DFT results

Task: estimate the DFT-PBEsol result for TaTi2W3 (Amm2).
Answer: density of states N(E) averaged over approximately E_F ± 0.2 eV 1.240 states/eV per atom, Voigt–Reuss–Hill shear modulus 69.52 GPa, Hill Young's modulus E_H 188.6 GPa, orientation-averaged ρλ product 6.308 10⁻¹⁶ Ω m², Poisson's ratio (Hill) 0.356 and polycrystalline longitudinal sound velocity 4.661 km s⁻¹

Q: What does OFR2 give for zirconium disilicide (Cmcm) (-3% equibiaxial strain in (001))?
A: The density of states N(E) averaged over approximately E_F ± 0.2 eV is 0.196 states/eV per atom, the energy difference ΔE with respect to the unstrained lattice is 24.93 meV per atom and the mean in-plane stress σ_∥ (positive = tensile) is -8.339 GPa.

Task: estimate the hybrid DFT (HSE06) result for Ag1 Ba1 Mg2 Si1 (I4mm).
Answer: density of states N(E) averaged over approximately E_F ± 0.2 eV 0.375 states/eV per atom

Q: What does DFT-PBEsol give for Au2 La1 P2 Sr1 (P3̄m1)?
A: The density of states N(E) averaged over approximately E_F ± 0.2 eV is 0.370 states/eV per atom, the Voigt–Reuss–Hill shear modulus is 45.30 GPa, the Hill Young's modulus E_H is 115.6 GPa, the elastic modulus C11 is 179.0 GPa, the elastic modulus C12 is 73.83 GPa and the elastic modulus C13 is 47.62 GPa.